First-principles data

When a C atom (in C2H3O2; bonded to 3 H and C) of reacted acetic acid (split into C2H3O2 (on Si) and H (on N)) on bare β-Si3N4 (10-10) surface (adsorbed at a surface density of 0.76 × 10¹⁴ per cm²) is calculated with r2SCAN+rVV10 (remark: other products may be lower), the bond length C-H is 1.09 Å, the bond length C-C is 1.48 Å and the height above the adsorbate-free surface's top heavy atom is 4.1 Å.
When an In atom (bonded to 6 O; 2.78 Å from the defect) at interstitial H (charge +1; as a hydroxyl; nearest metals Ga at 2.4 Å, In at 2.8 Å, Ga at 2.8 Å, Ga at 3.0 Å and In at 3.1 Å) in amorphous In-Ga-Zn oxide (In:Ga:Zn = 1:4:1) is calculated with r2SCAN meta-GGA (remark: not checked against measurements; a learned potential made the glass; without the cell's charged background, about 0.2 eV higher per unit of positive charge; with the core hole its sign may differ), the initial-state In 1s binding-energy shift (relative to its element's mean in the defect-free film) is 0.03 eV and the initial-state In 1s binding-energy shift (relative to the same atom without the defect) is 0.07 eV.
When vacancy-assisted Sc migration in RuSi (space group #221) (Si-site substitutional–vacancy pair, vacancy also on the Si site) is calculated with optB86b-vdW on r2SCAN geometries (remark: not checked against measurements; activation energies built on it missed their lab check), the migration barrier (in all three dimensions) is 3.22 eV and the top of the highest hop in which the guest moves (above the lowest guest-vacancy pair) is 3.22 eV.
We ran optB88-vdW//rev-vdW-DF2 on MoO2(acac)2 on Mo(321) with 7.8 O/nm² preadsorbed (1.67 nm² cell, acac: acetylacetonate) (remark: the same calculation in rev-vdW-DF2 missed its lab check on clean surfaces) and found that its adsorption energy (negative if bound) is -3.85 eV.